Calculated properties

| Compound | Space group | Case | Theory | Remark | Result |
|---|---|---|---|---|---|
| NaI | Fm-3m | biaxially strained by +2.4% in the (001) plane, cell otherwise fixed | DFT (LDA) | - | energy difference ΔE with respect to the unstrained lattice 5.623 meV per atom; avg. in-plane stress (+ = tension) 1.135 GPa |
| YGe2InTe5 | P3m1 | biaxially strained by -3% in the (0001) plane, cell otherwise fixed | rev-vdW-DF2 | - | energy difference ΔE with respect to the unstrained lattice 17.76 meV per atom; avg. in-plane stress (+ = tension) -3.262 GPa |
| CsTlF3 | Fm-3m | (001) in-plane biaxial strain of -1% | DFT (LDA) | - | energy difference ΔE with respect to the unstrained lattice 1.878 meV per atom; avg. in-plane stress (+ = tension) -1.114 GPa |
| Hf4Sn2SiGeO16 | P-4m2 | -0.8% uniaxial strain along [110] | SevenNet-l3i5 (machine-learned potential) | - | energy difference ΔE with respect to the unstrained lattice 0.292 meV per atom; uniaxial stress (+ tensile, − compressive) -0.936 GPa |
| Mg5Zn2O7 | C2/m | biaxially strained by +3% in the (100) plane, cell otherwise fixed | rigid-ion Morse (force field) | - | energy difference ΔE with respect to the unstrained lattice 20.02 meV per atom; avg. in-plane stress (+ = tension) 10.55 GPa |
| HfZr5N6 | Cm | (001) in-plane biaxial strain of -2.4% | PET-MAD-S 1.6 (machine-learned potential) | - | energy difference ΔE with respect to the unstrained lattice 23.78 meV per atom; avg. in-plane stress (+ = tension) -13.79 GPa |
| thortveitite-type Mg2As2O7 | C2/m | -1.5% biaxial strain in the (010) plane | DFT (PBEsol) | - | energy difference ΔE with respect to the unstrained lattice 2.425 meV per atom; avg. in-plane stress (+ = tension) -2.104 GPa |
| Ge2STe | Pm | shear strain of +3% between the [001] and [010] directions | CHGNet 0.3.0 (machine-learned potential) | - | energy difference ΔE with respect to the unstrained lattice -1.628 meV per atom; shear stress 0.025 GPa |
| CdHgAsBr | R3m | -3.6% strain along [0001], no Poisson relaxation | DFT (r2SCAN) | - | energy difference ΔE with respect to the unstrained lattice 6.920 meV per atom; uniaxial stress (+ tensile, − compressive) -1.973 GPa |
| ilmenite-type MnGeO3 | - | -3.6% strain along [0001], no Poisson relaxation | DFT (PBEsol) | - | energy difference ΔE with respect to the unstrained lattice 10.83 meV per atom; uniaxial stress (+ tensile, − compressive) -9.382 GPa |
| LuIn3 | Pm-3m | (001) in-plane biaxial strain of -1.2% | CHGNet 0.3.0 (machine-learned potential) | - | energy difference ΔE with respect to the unstrained lattice 0.373 meV per atom; avg. in-plane stress (+ = tension) -0.212 GPa |
| Co3ZnSi5 | P3m1 | (0001) in-plane biaxial strain of +3.6% | PET-OMAD-S (machine-learned potential) | - | energy difference ΔE with respect to the unstrained lattice 27.35 meV per atom; avg. in-plane stress (+ = tension) 9.222 GPa |
| GeNiSi | F-43m | biaxially strained by +2% in the (001) plane, cell otherwise fixed | PET-MAD-S 1.6 (machine-learned potential) | - | energy difference ΔE with respect to the unstrained lattice 9.605 meV per atom; avg. in-plane stress (+ = tension) 5.230 GPa |
| HfMoN2 | P-6m2 | (0001) in-plane biaxial strain of -2% | PET-MAD-S 1.6 (machine-learned potential) | - | energy difference ΔE with respect to the unstrained lattice 16.77 meV per atom; avg. in-plane stress (+ = tension) -12.93 GPa |
| AgPt3Au2 | C2 | (001) in-plane biaxial strain of +1.6% | SevenNet-0 (machine-learned potential) | - | energy difference ΔE with respect to the unstrained lattice 4.664 meV per atom; avg. in-plane stress (+ = tension) 2.721 GPa |
| elpasolite K2NaAlF6 | - | biaxially strained by +1.5% in the (111) plane, cell otherwise fixed | DFT (PBE) | - | energy difference ΔE with respect to the unstrained lattice 1.304 meV per atom; avg. in-plane stress (+ = tension) 1.495 GPa |
| zinc-blende SiGe | F-43m | (001) in-plane biaxial strain of -1% | DFT (PBEsol) | - | energy difference ΔE with respect to the unstrained lattice 2.068 meV per atom; avg. in-plane stress (+ = tension) -1.532 GPa |
| Pt8GeSi3 | P2/m | (001) in-plane biaxial strain of +1% | DFT (LDA) | doubtful: it includes the strain energy of another functional's geometry | energy difference ΔE with respect to the unstrained lattice 6.007 meV per atom |
| Co3Ni2Si10 | C2/m | +2.25% shear strain between [010] and [001] | GFN1-xTB (tight binding) | - | energy difference ΔE with respect to the unstrained lattice 0.662 meV per atom; shear stress 0.659 GPa |
| wurtzite ZnS | P63mc | -1% biaxial strain in the (10-10) plane | PET-OMat-S (machine-learned potential) | - | energy difference ΔE with respect to the unstrained lattice 1.754 meV per atom; avg. in-plane stress (+ = tension) -1.366 GPa |
| GaAl2PAs2 | P3m1 | +2% biaxial strain in the (0001) plane | GFN1-xTB (tight binding) | - | energy difference ΔE with respect to the unstrained lattice 7.135 meV per atom; avg. in-plane stress (+ = tension) 2.491 GPa |
| Ba2FeVO6 | Pmm2 | (100) in-plane biaxial strain of -1.5% | PET-OMat-S (machine-learned potential) | - | energy difference ΔE with respect to the unstrained lattice 3.156 meV per atom; avg. in-plane stress (+ = tension) -2.622 GPa |
| TiSSe | - | ultrathin sheet, uniaxial strain of +3% in the sheet plane, transverse to the shortest primitive vector, no Poisson relaxation | GFN1-xTB (tight binding) | - | energy difference ΔE with respect to the unstrained lattice 3.938 meV per atom; uniaxial stress (tension positive) 1.204 N/m |
| Zn5S2Se3 | I-4m2 | (100) in-plane biaxial strain of +1% | Stillinger-Weber (force field) | - | energy difference ΔE with respect to the unstrained lattice 1.667 meV per atom; avg. in-plane stress (+ = tension) 1.226 GPa |